DFT results

HSE06 predicts that Ca$_{3}$PSb (space group No. 25) (remark: doubtful: the step to a band edge, which was taken from another method's bands, may not hold here) has a computed smallest direct gap of 0.925 eV. PBEsol gives FeCoNi2 (space group R3m) (at 1.5 GPa) a lattice constant a of 3.928 Å, a lattice constant c of 19.20 Å, a density of 9.016 g/cm³, a mean distance to the nearest neighbour of 2.357 Å, a shortest distance from Co to its first shell of neighbours of 2.300 Å and a longest distance from Co to its first shell of neighbours of 2.797 Å. r2SCAN gives titanium orthosilicate (space group No. 216) (at the lattice parameters of HfSiO$_{4}$) a computed smallest direct gap of 4.115 eV. PBE predicts that Pb$_{7}$SeTe$_{6}$ (space group No. 12) has a computed band gap of 0.48 eV. PBEsol gives LiTlCl$_{3}$ (space group No. 225) (remark: without LO-TO splitting) a top optical phonon of 233 cm⁻¹. As measured, MoN (phase not stated) has a formation enthalpy of -17 kcal/mol. PET-OMAD-S (machine-learned potential) predicts that WC-type molybdenum mononitride has an energy of formation of -0.53 eV per atom. TPSS predicts that Hf$_{2}$VN$_{3}$ (space group No. 12) (remark: doubtful: it includes the strain energy of another functional's geometry) has an energy relative to the P2/m order of 23.61 meV/atom. PBEsol predicts that LaBi$_{2}$FeO$_{6}$ (space group No. 146) (at 20 GPa) (remark: doubtful) has a hole mass (harmonic mean over directions) of 2.165 m_e. rigid-ion Morse (force field) predicts that Mg$_{2}$TiSiO$_{6}$ (space group No. 146) has a volume of 9.9 Å³ per atom. HSE06@PBE gives SiC$_{3}$ (space group No. 44) (uniaxially strained by +3% along [100], zero transverse strain) a computed band gap of 1.76 eV. r2SCAN predicts that Bi2SbTe3 (space group P-3m1) (-1.6% biaxial strain in the (0001) plane) has a strain normal to the (0001) plane of 3.969 %. PBE predicts that Ni3Ag3Sn2 (space group Pmm2) (+0.8% uniaxial strain along [001]) has a longest distance from Ni to its first shell of neighbours of 3.273 Å and a mean transverse strain of -0.269 %. HSE06@PBE predicts that a 2D sheet of CdInAlSe$_{4}$ has an ionization potential of 5.53 eV. PET-OMAD-S (machine-learned potential) predicts that Ti$_{3}$Ni$_{4}$ (space group No. 148) ([11$\bar{2}$0], [1$\bar{1}$00] shear strain component = +3.38%) has an energy relative to the unstrained cell of 1.779 meV/atom and a shear stress of 1.331 GPa. PBEsol predicts that alpha-Ga2O3 (space group R-3c) (+1.5% uniaxial strain along [1-100], other dimensions held) has a mean distance to the nearest neighbour of 1.937 Å, a shortest distance from O to its first shell of neighbours of 1.934 Å and a longest distance from O to its first shell of neighbours of 2.102 Å. LDA predicts that a 2D sheet of thallous iodide (+2% equibiaxial in-plane strain) has a hole mass (harmonic mean over directions) of 0.282 m_e, an energy relative to the unstrained cell of 5.179 meV/atom and a mean in-plane stress, positive in tension of 0.696 N/m.